We ran HISS on an As vacancy close to the interface between Al$_{2}$O$_{3}$ and the As-terminated In$_{0.5}$Ga$_{0.5}$As(001) surface (6.8 Å into the In0.5Ga0.5As from interface 1, the upper As-terminated (001) face of In0.5Ga0.5As against Al2O3, at a site bonded to 2 Ga + 2 In, Fermi level at the VBM of In0.5Ga0.5As, against grey As) (remark: one site in one model; includes a wider rearrangement of the stack; not checked against measurements) and found that its E$_{form}$(q = -2) is 5.55 eV.
When interstitial H near the interface of HfO2 on Si(001) (0.2 Å into the Si from interface 1, the upper (001) face of Si against HfO2, bonded to 1 O at charge +1, bonded to 2 Hf at charge -1, Fermi level at the VBM of Si, against H2 molecules) is calculated with HSE06 (remark: one site in one model; its depth differs with its charge; not checked against measurements), the E$_{form}$(q = +1) is -1.17 eV and the E$_{form}$(q = -1) is 1.69 eV.
We ran r²SCAN+rVV10//rev-vdW-DF2 on CH$_{3}$CHOH adsorbed on Ru(0001) precovered with 1.3 cod per nm² (1.59 nm² cell, cod: 1,5-cyclooctadiene) (remark: the same calculation in rev-vdW-DF2 missed its lab check on clean surfaces) and found that its formation energy taking CH$_{4}$(g), H$_{2}$O(g) and H$_{2}$(g) as reference states is 1.50 eV.
When NH$_{2}$* on Rh(211) at an EtCp precoverage of 1.7 nm⁻² (surface cell area 1.78 nm²) is calculated with optB88-vdW//rev-vdW-DF2 (remark: the same calculation in rev-vdW-DF2 missed its lab check on clean surfaces), the formation energy with NH$_{3}$(g) and H$_{2}$(g) as reference states is -0.91 eV.
We ran HISS on a vacant O site near the interface of the HfO$_{2}$/SiO$_{2}$ stack on the (110) face of Si (0.1 Å into the amorphous HfO2 from interface 2, the first interface of SiO2 with HfO2, at a site bonded to 2 Hf + 1 Si, Fermi level at the VBM of Si, against O2 molecules) (remark: one site in one model; a nearby site is lower; a lower state of another sort isn't counted; a lower structure may be missing; not checked against measurements) and found that its E$_{form}$(q = +2) is 5.07 eV.
We ran HSE06 on V_Si near the interface of SiO$_{2}$ on the polar faces of 4H-SiC, model 3 (3.2 Å into the 4H-SiC from interface 1, the Si face, (0001), of 4H-SiC against SiO2, at a site bonded to 4 C, Fermi level at the VBM of 4H-SiC, against Si) (remark: one site in one model; the defect moves or rebonds away from this site; a broken-symmetry spin state; not checked against measurements) and found that its E$_{form}$(q = 0) is 7.30 eV.
When O_i in a-Ga-Zn-O (Ga:Zn = 1:1) (site adopting a peroxide structure at charge 0, where one O sits 1.92 and 1.93 Å from two Ga and the other 2.04 and 2.13 Å from two Zn, electron chemical potential at the CBM, energies relative to ½O$_{2}$) is calculated with HSE06 (relaxed in HSE06) (remark: a learned potential made the glass; not checked against measurements, and a related check on crystals missed; one site in one model; may include the glass's own relaxation), the E$_{form}$, charge state 0 is 1.17 eV.
We ran RPBE//rev-vdW-DF2 on atomic hydrogen on the silicon-terminated (112) face of tetragonal MoSi$_{2}$ precovered with iodine at 6.5 atoms/nm² (surface cell area 1.24 nm²) (remark: the same calculation in rev-vdW-DF2 missed its lab check on clean surfaces; the surface itself rearranges; the layer rearranges into a lower form than its reference) and found that its formation energy E$_{f}$ with respect to gaseous H$_{2}$ is 0.13 eV and its ΔΔE_ads vs. clean surface (positive = weaker binding) is 0.60 eV.
When SiH$_{2}$Cl adsorbed on Ni-terminated δ-Ni$_{2}$Si(100) (axes b < a < c) precovered with 13.4 Si per nm² (surface cell area 1.05 nm²) is calculated with optB88-vdW//rev-vdW-DF2 (remark: the same calculation in rev-vdW-DF2 missed its lab check on clean surfaces; the surface itself rearranges), the formation energy taking SiH$_{4}$(g), HCl(g) and H$_{2}$(g) as reference states is -1.81 eV and the ΔΔE_ads vs. clean surface (positive = weaker binding) is 0.70 eV.
When In on Hf's site near the interface of amorphous HfO2 on amorphous InGaZn4O7 (2.0 Å into the amorphous HfO2 from interface 2, at a site bonded to 8 O, Fermi level at the VBM of amorphous InGaZn4O7, against tetragonal In and hcp Hf) is calculated with r²SCAN (remark: one site in one model; not converged with the cell's size; not checked against measurements), the E$_{form}$(q = -1) is 7.84 eV.
When SiHI$_{2}$ on CH$_{2}$CHCH$_{2}$-covered, Si-terminated CoSi$_{2}$(111) (CH$_{2}$CHCH$_{2}$ coverage 6.3 nm⁻²) (surface cell area 1.12 nm²) is calculated with optB88-vdW//rev-vdW-DF2 (remark: the same calculation in rev-vdW-DF2 missed its lab check on clean surfaces; the surface itself rearranges; only a state on top of the layer, and a chemisorbed one may have been missed; the search may have missed a lower arrangement of the layer), the formation energy taking HI(g), SiH$_{4}$(g) and H$_{2}$(g) as reference states is -0.83 eV.
When a Si vacancy near the SiO$_{2}$/relaxed Si$_{0.25}$Ge$_{0.75}$(001) interface (0.2 Å into the amorphous SiO2 from interface 1, at a site bonded to 2 O + 2 Si, Fermi level at the VBM of Si0.25Ge0.75, against Si) is calculated with HISS (remark: one site in one model; the defect moves or rebonds away from this site; includes a wider rearrangement of the stack; not checked against measurements), the E$_{form}$(q = -1) is 3.14 eV.